DFT results

| compound | symmetry | system | method | remark | result |
|---|---|---|---|---|---|
| sapphire (alumina) | - | Fe at an interstitial site, charge +3, spin 1/2, about Ci symmetry, nucleus: O with 1 Fe at 1.88 Å and 4 Al at 1.91 to 2.16 Å, 1.88 Å from the atom with the most spin, mean of 2 alike | HSE06 | - | ¹⁷O Fermi contact term 0.25 MHz; axial component of the ¹⁷O hyperfine tensor, (A∥ − A_iso)/2 -5.08 MHz; ¹⁷O quadrupolar coupling constant CQ -2.92 MHz; asymmetry parameter η 0.63; Voronoi spin population of the atom 0.010 electrons; PAW-sphere p spin population of the atom 0.005 electrons |
| α-quartz silica | P3_221, trigonal | N-Cu pair (N(O)–Cu(i)), charge -1, spin 1/2, about C1 symmetry, nucleus: O with 2 Si at 1.60 to 1.65 Å, 3.37 Å from the atom with the most spin | PBEsol on HSE06 geometries | this charge is never the stable one | ¹⁷O Fermi contact term -14.7 MHz; axial component of the ¹⁷O hyperfine tensor, (A∥ − A_iso)/2 -2.53 MHz; ¹⁷O quadrupolar coupling constant CQ -5.08 MHz; Voronoi spin population of the atom 0.019 electrons |
| monoclinic HfO2 | P21/c | Al on Hf's site next to interstitial H, charge +1, spin 1/2, about C1 symmetry, nucleus: O with 3 Hf at 2.05 to 2.15 Å, 2.61 Å from the atom with the most spin | PBEsol on HSE06 geometries | a lower, rearranged state exists | ¹⁷O Fermi contact term -9.16 MHz; axial component of the ¹⁷O hyperfine tensor, (A∥ − A_iso)/2 -18.9 MHz; Voronoi spin population of the atom 0.122 electrons |